Task: estimate the r²SCAN result for intermetallic Ru₂GaAl in Fm3̄m, #225.
Answer: spectral position of the reflectivity minimum 570 nm and reflectivity at the dip wavelength 22 %

Q: What does r²SCAN give for Mg3Pd2AgIn3 in P-62m?
A: The spectral position of the reflectivity minimum is 570 nm and the reflectivity at the dip wavelength is 58 %.

Task: estimate the r²SCAN result for V8Ru in I4/mmm.
Answer: spectral position of the reflectivity minimum 420 nm and reflectivity at the dip wavelength 55 %

Task: estimate the r²SCAN result for intermetallic BaGaSn in P3m1, #156.
Answer: spectral position of the reflectivity minimum 530 nm and reflectivity at the dip wavelength 35 %

Q: What does r2SCAN+rVV10 give for strontium nickel copper antimonide (Sr₂NiCuSb₂) in P6̄m2, #187?
A: The spectral position of the reflectivity minimum is 410 nm and the reflectivity at the dip wavelength is 30 %.

Task: estimate the r²SCAN result for NbIr4Zn3 in P4/mmm.
Answer: spectral position of the reflectivity minimum 670 nm and reflectivity at the dip wavelength 48 %

Task: estimate the r²SCAN result for La₂IrPdP₂O₂ in P4̄m2, #115.
Answer: spectral position of the reflectivity minimum 690 nm and reflectivity at the dip wavelength 11 %

Task: estimate the r²SCAN result for scandium zinc germanide (Sc₆Zn₂₃Ge) in Fm3̄m, #225.
Answer: spectral position of the reflectivity minimum 510 nm and reflectivity at the dip wavelength 50 %

Q: What does r²SCAN give for Sc₃PS₂ in Immm, #71?
A: The spectral position of the reflectivity minimum is 570 nm and the reflectivity at the dip wavelength is 12 %.

Q: What does r²SCAN give for intermetallic Cu₂PtSn in Pmmn, #59?
A: The spectral position of the reflectivity minimum is 510 nm and the reflectivity at the dip wavelength is 47 %.

Q: What does r²SCAN give for intermetallic Y₃IrPt₂In₃ in P6̄2m, #189?
A: The spectral position of the reflectivity minimum is 520 nm and the reflectivity at the dip wavelength is 43 %.

Q: What does r²SCAN give for intermetallic ScRhPdZn in F4̄3m, #216?
A: The spectral position of the reflectivity minimum is 390 nm and the reflectivity at the dip wavelength is 37 %.

Task: estimate the r²SCAN result for titanium rhodium nitride (Ti₃RhN) in Cmcm, #63.
Answer: spectral position of the reflectivity minimum 440 nm and reflectivity at the dip wavelength 46 %

Q: What does r²SCAN give for Sc4RhAu3 in Pmmm?
A: The spectral position of the reflectivity minimum is 470 nm and the reflectivity at the dip wavelength is 27 %.

Q: What does r²SCAN give for zirconium titanium gallium carbide (Zr₂Ti₂GaC₃) in P6₃/mmc, #194?
A: The spectral position of the reflectivity minimum is 400 nm and the reflectivity at the dip wavelength is 40 %.

Q: What does r²SCAN give for intermetallic ScAu₈ in I4/mmm, #139?
A: The spectral position of the reflectivity minimum is 520 nm and the reflectivity at the dip wavelength is 36 %.